{"compound": "TiSi2", "space_group": "Cmcm", "system": "I_i diffusion, resting configuration: I on an Si site, Si pushed out, highest-energy saddle for in-plane (010) diffusion, I bonded to 2 Ti and 8 Si, Si atoms shifted from lattice positions", "method": "r2SCAN", "shortest I-Ti interatomic distance [angstrom]": 2.57, "shortest I-Si interatomic distance [angstrom]": 2.68, "distance from I to the nearest ideal Si lattice site (vacant) [angstrom]": 1.25, "I jump distance [angstrom]": 2.12}